Simulation summary

formula & symmetry & theory & density [g/cm³] & cohesive energy [eV/atom] & states at Fermi level [per eV per atom] \\
\hline
CaRu & #123 & r2SCAN+rVV10 & 5.99 & 3.91 & 0.556 \\